Computed values

With PBE0-D3(BJ), we obtain for the gas-phase reaction CF3CHCHC(CF3)O → CF2CCHC(CF3)O + HF a magnitude of the imaginary frequency at the transition state of 1583 cm-1, a stretched C-H bond length in the TS geometry (bond breaking) of 1.322 angstrom, a stretched C-F bond length in the TS geometry (bond breaking) of 2.039 angstrom and a d(F–H) at the transition state for the incipient bond of 1.206 angstrom.

With PBE0-D3(BJ), we obtain for the gas-phase reaction NiBr2 + SiH4 → NiHBr + SiH3Br an imaginary frequency of the transition state (absolute value) of 108 cm-1, a TS Si-H bond distance (cleaving bond) of 1.767 angstrom, a TS Ni-Br bond distance (cleaving bond) of 2.366 angstrom, a r‡(Ni···H), forming of 1.578 angstrom and a r‡(Br···Si), forming of 2.482 angstrom.

Calculations on the gas-phase reaction Ge(NiPr2)4 → GeH(NiPr2)3 + iPrN=CMe2 with PBE0-D3(BJ) yield an imaginary frequency of the transition state (absolute value) of 587 cm-1, a TS C-H bond distance (cleaving bond) of 1.296 angstrom, a TS Ge-N bond distance (cleaving bond) of 2.512 angstrom and a r‡(Ge···H), forming of 1.765 angstrom.

Calculations on the gas-phase reaction In(NEtMe)3 + NH3 → In(NH2)(NEtMe)2 + HNEtMe with PBE0-D3(BJ) yield an imaginary frequency of the transition state (absolute value) of 1248 cm-1, a TS N-H bond distance (cleaving bond) of 1.262 angstrom, a TS In-N bond distance (cleaving bond) of 2.222 angstrom, a r‡(N···H), forming of 1.354 angstrom and a r‡(In···N), forming of 2.218 angstrom.

With PBE0-D3(BJ), we obtain for the gas-phase reaction ZnMe(tBu) → ZnHMe + Me2C=CH2 an imaginary frequency of the transition state (absolute value) of 875 cm-1, a TS C-H bond distance (cleaving bond) of 1.625 angstrom, a TS Zn-C bond distance (cleaving bond) of 2.094 angstrom and a r‡(Zn···H), forming of 1.674 angstrom.

Calculations on the gas-phase reaction Ti(NEt2)4 + NH3 → Ti(NH2)(NEt2)3 + HNEt2 with PBE0-D3(BJ) yield an imaginary frequency of the transition state (absolute value) of 1198 cm-1, a TS N-H bond distance (cleaving bond) of 1.269 angstrom, a TS Ti-N bond distance (cleaving bond) of 2.206 angstrom, a r‡(N···H), forming of 1.289 angstrom and a r‡(Ti···N), forming of 2.239 angstrom.

Calculations on the gas-phase reaction AlCl2(StBu) → AlCl2(SH) + Me2C=CH2 with PBE0-D3(BJ) yield an imaginary frequency of the transition state (absolute value) of 780 cm-1, a TS C-H bond distance (cleaving bond) of 1.171 angstrom, a TS S-C bond distance (cleaving bond) of 3.012 angstrom and a r‡(S···H), forming of 2.123 angstrom.

Calculations on the gas-phase reaction Rh(dmap)3 + NH3 → Rh(NH2)(dmap)2 + Hdmap (dmap: 1-dimethylamino-2-propoxo) with PBE0-D3(BJ) yield an imaginary frequency of the transition state (absolute value) of 612 cm-1, a TS N-H bond distance (cleaving bond) of 1.432 angstrom, a TS Rh-O bond distance (cleaving bond) of 2.138 angstrom, a r‡(O···H), forming of 1.109 angstrom and a r‡(Rh···N), forming of 2.071 angstrom.